Simulation summary

The reaction Ru(dmbd)(CO)3 → Ru(dmbd)(CO)2* + CO (Ru(dmbd)(CO)3 = tricarbonyl(2,3-dimethylbutadiene)ruthenium) on pristine amorphous HfO2 (supercell area of 1.19 nm²) was studied in r2SCAN+rVV10 (remark: not checked against measurements; one patch of a glass that a learned potential made), where its E(adsorbed products) − E(separated reactants) equals -0.36 eV and its reaction energy including product desorption, relative to the separated reactants equals -0.28 eV.

The reaction Co(C5H5)* + H2 → CoH(C5H5)* + H* (with that H on an atom that held the fragment) on methylated amorphous SiO2 (a model of SiOCH), with 2.8 Si-CH3 and 1.4 OH per nm², carrying the product of O-H* + CoCp2 → O-Co(C5H5)* + CpH (supercell area of 1.45 nm²) was studied in ωB97M-V//r2SCAN+rVV10 (remark: not checked against measurements; one patch of a glass that a learned potential made; the precursor's own reaction is doubtful; the slab may have a lower form), where its ΔE_rxn (separated reactants → adsorbed products, surface annealed) equals 0.57 eV.

The reaction [C4H9S]* + AlHMe2 → Me* + [C4H9S]AlHMe (AlHMe2 = hydridodimethylaluminium) at a full inhibitor layer of butanethiol (bound by BuSH → C4H9S* + ½ H2; 5.6 per nm²) on bare TiN(100) (1.78 nm² cell, gas at 10 Pa) was studied in transition-state theory on rev-vdW-DF2//r2SCAN+rVV10 (remark: not checked against measurements; from a constrained structure, not a true saddle; its electronic state is in doubt; other bonds change too; the reference layer relaxed to a lower form; the top may be a constrained point on the way into the layer; with estimated vibrations), where its Arrhenius E_a of the reaction from the adsorbed state at 250 °C equals 1.33 eV and its base-10 logarithm of the unimolecular rate constant from the adsorbed state in s⁻¹ at 250 °C equals -0.7.

H2 adsorbed on a full inhibitor layer of butyl(dimethylamino)dimethylsilane (bound by SiMe2(nBu)(NMe2) → SiC8H20N* + ½ H2; 2.0 per nm²) on bare tungsten(110) (A = 1.48 nm², P = 10 Pa) was studied in transition-state theory on rev-vdW-DF2//r2SCAN+rVV10 (remark: r2SCAN+rVV10 missed its lab check on layers' densities and losses), where its log10 of the fractional coverage of physisorbed or chemisorbed intact molecules in equilibrium with the gas at 250 °C, not counting reactions equals -5.9.

The reaction HfCp2Me2 → C12H15Hf* + H* (by C-H scission; HfCp2Me2 = bis(cyclopentadienyl)dimethylhafnium) at a full inhibitor layer of butanal (bound by butanal → C4H7O* + ½ H2; 3.8 per nm²), less one molecule per cell, on bare ruthenium(0001) (supercell area of 1.57 nm²) was studied in r2SCAN+rVV10 (remark: not checked against measurements), where its E(adsorbed products) − E(separated reactants) equals -1.23 eV.

The reaction Hf(MeCp)2Me2 → C14H19Hf* + H* (by C-H scission; Hf(MeCp)2Me2 = dimethylbis(methylcyclopentadienyl)hafnium) at a full inhibitor layer of butanethiol (bound by BuSH → C4H9S* + ½ H2; 6.1 per nm²), less one molecule per cell, on bare copper(111) (A = 1.48 nm², P = 10 Pa) was studied in transition-state theory on r2SCAN+rVV10 (remark: not checked against measurements; a product has no bond to the surface, and might desorb; an unconfirmed saddle; with estimated vibrations), where its log k_b (base 10, backward reaction, s⁻¹) at 250 °C equals 0.6.